Simulation summary

CuZnSe2 (R3m) by MACE-MPA-0 (machine-learned potential) => lowest Γ-point phonon frequency excluding acoustic modes (imaginary reported as negative) 51.15 cm-1
pyrite-type PtSb2 (Pa-3), Ga substituting for Sb, 1 in 32 by PBE => ΔE_sub 0.5 eV
ordered Si₀.₅Ge₀.₅ (Cc) by PBEsol => unit-cell parameter a 7.871 Å, lattice constant b 15.71 Å, lattice parameter c 6.801 Å
(010) Ag₂GeS₃ surface (Cmc2₁), 3.5 Å thin film by PBE (remark: doubtful: it includes the strain energy of another functional's geometry) => surface formation energy 0.2 J/m^2
Co₂CuAg (P6̄m2), Au_Co (next to 6 Co and 6 Cu), x_Au = 6.25% by PBEsol => density of states within about 0.4 eV of the Fermi energy 1.045 states/eV per atom, spin polarization P close to the Fermi level -68.15 %, net spin magnetisation per cell 24.19 μ_B, maximum local spin moment 1.758 μ_B
CdSnSiGeO7 (P1) by r²SCAN => density ρ 5.363 g/cm³, mean nearest-neighbor separation 1.757 Å, unit-cell parameter a 4.758 Å, lattice constant b 5.486 Å, lattice parameter c 5.522 Å, average bond length from Ge to its 4 closest atoms 1.751 Å
alpha-ZrSi (Pnma), (100) surface, 10.5 Å film by PBEsol => density of states within about 0.2 eV of the Fermi energy 0.520 states/eV per atom
In (I4/mmm), (001) surface, 18.3 Å film by PW91 (remark: doubtful: it includes the strain energy of another functional's geometry) => surface formation energy 0.4 J/m^2; vs observed: In (I4/mmm): mean surface energy 0.63 J/m² (generally measured just below the melting point)
(112̄0) MnFeNi surface (P3m1), 4.9 Å thin film by PBEsol (remark: doubtful) => mean nearest-neighbor separation 2.282 Å, separation of the film's two opposite outermost atomic planes 3.490 Å, smallest interatomic separation 2.248 Å
(110) ordered RbBr₀.₅I₀.₅ surface (P4/mmm), 17.7 Å thin film by HSE06@PBE => calculated min. direct gap 5.014 eV
(110) thortveitite-type Mg₂As₂O₇ surface, 5.2 Å thin film by r²SCAN => electron affinity 3.8 eV
SnGe7 (P-43m) by PBE => density of states within about 0.4 eV of the Fermi energy 0.064 states/eV per atom